Calculated properties

| compound | symmetry | theory | remark | magnetic moment [μ_B/atom] |
|---|---|---|---|---|
| CsAsSe6 | Pmn21, orthorhombic | r2SCAN+rVV10 | - | 0.00 |
| Hf3Os2Au2 | R3 | DFT-r2SCAN | - | 0.00 |
| CuMgO4H4 | C2/c, monoclinic | r2SCAN+U+rVV10 | - | 0.00 |
| TlPt6Mg5 | P4/nmm, tetragonal | DFT-r2SCAN | - | 0.00 |
| HgCuAgGeS4 | I-4, tetragonal | DFT-HSE06 | - | 0.00 |
| Mo2SrO7 | R-3m, rhombohedral | DFT-r2SCAN | - | 0.00 |
| Mo2Zr9Ba12O36 | Cmmm, orthorhombic | DFT-r2SCAN | - | 0.00 |
| Mo2TaGaTe3 | P21/m, monoclinic | r2SCANh | - | 0.00 |
| IrCuB | Fdd2 | DFT-r2SCAN | - | 0.00 |
| ZnThAsN | P4/nmm, tetragonal | r2SCANh | - | 0.00 |
| Pd4HfMg4 | I4/mmm, tetragonal | DFT-r2SCAN | - | 0.00 |
| Au2Bi4O9 | P-421c, tetragonal | DFT-r2SCAN | - | 0.00 |
| BiZnO3 | R3 | DFT-r2SCAN | - | 0.00 |
| Zr12YC8O8 | R-3m, rhombohedral | DFT-r2SCAN | - | 0.00 |
| RbCuZnS2 | I-4m2 | r2SCAN+rVV10 | - | 0.00 |
| selenious anhydride | P212121, orthorhombic | r2SCAN+D4 | - | 0.00 |
| Pt2Ba2O5 | P21/m, monoclinic | r2SCAN+U | - | 0.00 |
| AcCu7In6O14 | R-3 | r2SCANh | - | 0.00 |
| AlMg2LiTe4 | I-4, tetragonal | DFT-r2SCAN | - | 0.00 |
| Mg7Al22O40 | C2 | DFT-r2SCAN | - | 0.00 |
| AlHg2AgO4 | P2/c, monoclinic | DFT-PBEsol | - | 0.00 |
| ZrTmKSe4 | Pnma, orthorhombic | r2SCAN+rVV10 | 4f moments left out | 0.00 |
| Ti2FeCo3 | R-3m | DFT-r2SCAN | - | 0.78 |
| Al5Sc3O12 | Ia-3d, cubic | DFT-r2SCAN | - | 0.00 |